Computed values

crystal & space group & case & functional & γ_surf [J/m²] \\
\hline
α-germanium telluride & - & (11-20) slab, film thickness 8.3 Å & PET-OMAD-S (machine-learned potential) & 0.32 \\
YSc2InN4 & I-4m2 & (100) surface, 6.9 Å film & GGA-PBEsol & 1.08 \\